Calculated properties

orthorhombic N2SiZn(100) (5.2 Å film) was studied in DFT (PBEsol), where its surface energy γ equals 1.85 J m-2. Within HSE03, CdHg2Mg2S2Te3 in #8 is found to have a theoretical VBM–CBM gap of 1.16 eV. PtSiSe2TeS in Cm was studied in PBE+D3(BJ), where its mean spacing of neighbouring layers equals 5.549 Å. The (010) surface of HfTiSi2 in P21/m (5.5 Å film) was studied in DFT (PBE), where its density of states within about 0.2 eV of the Fermi energy equals 0.502 states/eV per atom.